Computed values

ZrTi2PtSi4 in Pm, monoclinic, -0.8% biaxial strain in the (001) plane; PBEsol; density of states within about 0.2 eV of the Fermi level 0.559 states/eV per atom; energy relative to the unstrained cell 0.822 meV/atom; mean in-plane stress, positive in tension -1.287 GPa
Hf3Ti3Ni4Zn2 in I4/mmm, I4/mmm order with 78% unlike pairs; r²SCAN; volume 15.2 Å³ per atom
Ti4B2SnPb in P2/m, monoclinic; HSE06; volume 16.2 Å³ per atom
NbMnNiAl in F-43m, cubic; HSE06 (remark: doubtful: a missing or small moment may come from starting with too little spin, or none); lowest optical phonon at the zone centre (negative if imaginary) 212.6 cm⁻¹
Sn5S4Se in I4/m, tetragonal; PBEsol; bulk modulus 60 GPa
InMnGaCl6 in P312, trigonal; MS2; net magnetic moment 0.56 μB per atom
CsRbSb2O5 in P1, triclinic; PBEsol (remark: doubtful); hole mass (harmonic mean over directions) 4.458 m_e
4H-Ge, +3% uniaxial strain along [0001], other dimensions held; GFN1-xTB (tight binding); energy relative to the unstrained cell 8.085 meV/atom; uniaxial stress, positive in tension 3.409 GPa
Ga4BAs4Sb in R3m; PET-MAD-S 1.6 (machine-learned potential); lowest optical phonon at the zone centre (negative if imaginary) 43.61 cm⁻¹
Y3PdNiCuAl3 in P-6; r²SCAN; formation energy -0.69 eV per atom
NiPtAg4Cu10 in Pm, monoclinic, +3% uniaxial strain along [001]; EAM (force field); energy relative to the unstrained cell 5.560 meV/atom; uniaxial stress, positive in tension 4.334 GPa
C6H6AlIO2 in P-1, triclinic; HSE06+D3; volume 12.4 Å³ per atom
W6IrRh in Pm-3, cubic; PBEsol; bulk modulus 327 GPa
ThCu2As2 in P-3m1; HSE06; calculated band gap 0.33 eV
HgAsSb in P4/nmm, tetragonal; HSE06; density of states within about 0.2 eV of the Fermi level 0.274 states/eV per atom
CFN in Imm2, orthorhombic; RPA@r2SCAN; formation energy -0.01 eV per atom